| compound | space group | case | theory | remark | defect formation energy [eV] |
|---|---|---|---|---|---|
| Mo3W4Ta | Pmmm | V_W^0 (next to 4 Mo and 4 Ta), vs. pure elements, 32 atoms/cell | GGA-PBEsol | - | 3.39 |
| Pt2MgSrSi2 | P-3m1 | Mg_i^0, vs. pure elements, 54 atoms/cell | OFR2 | doubtful: it includes the strain energy of another functional's geometry | 2.09 |
| W4Nb3 | R3 | V_W^0 (site 2 of 2), 35-atom cell, Nb-rich growth conditions | r²SCAN | - | 4.14 |
| rhodium metal (Rh) | Fm-3m | H_i^0, vs. pure elements, 27 atoms/cell | r2SCAN+rVV10 | doubtful: it includes the strain energy of another functional's geometry | 0.23 |
| BaZnCl4 | Pbcn | neutral Ba vacancy, 24-atom cell, from the pure elements | HSE | doubtful: it includes the strain energy of another functional's geometry | 11.58 |
| PdSe6Cl2 | P2_1/c | V_Pd^0, vs. pure elements, 36 atoms/cell | GGA-PBEsol | doubtful: it includes the strain energy of another functional's geometry | 1.63 |
| ordered In0.5Al0.5P0.75As0.25 | Cm | V_Al^0 (next to 4 P), vs. pure elements, 32 atoms/cell | HSE | doubtful: it includes the strain energy of another functional's geometry | 5.93 |
| BiY2Te | R-3m | O_i^0, vs. pure elements, 28 atoms/cell | SevenNet-0 (machine-learned potential) | - | -4.70 |